First-principles data

compound  space group  theory  result
Ca2Rh5InGe2  P4/mbm  r²SCAN  ΔHf -0.69 eV per atom
Ba4AgN (barium silver nitride)  P21/c, no. 14  r²SCAN  ΔHf -0.35 eV per atom
Ba2NF  R3m, no. 160  r²SCAN  mean net atomic charge of Ba from Bader analysis 1.36 e; mean net atomic charge of N from Bader analysis -1.83 e; mean net atomic charge of F from Bader analysis -0.90 e
TlRa2Ca3Cu4O11  Pmm2, no. 25  r²SCAN  total magnetic moment per atom 0.00 μB per atom